Simulation summary

zinc monosulfide (ZnS) [P6_3/mmc]
functional: PBE+D3(BJ)
remark: doubtful: it includes the strain energy of another functional's geometry
relative energy E_rel vs. the P63mc (form 1) polymorph: 275.7 meV per atom